Calculations on cleavage through a sheet of interstitial N in the (100) plane of Cu (space group Fm$\bar{3}$m) (3.92 N per nm² or 1 per 4 primitive cells of the plane, neutral cell, cut between atomic planes 1.79 Å apart) with r2SCAN+rVV10 on r2SCAN geometries (remark: not checked against measurements) yield a segregation energy per N atom from the bulk to the relaxed fracture surface (negative for an embrittler) of -1.69 eV, a relative shift of the relaxed separation work from the pure-crystal value of -26.0 % and a relaxed W$_{sep}$ (total for the two surfaces) of 3.01 J m⁻².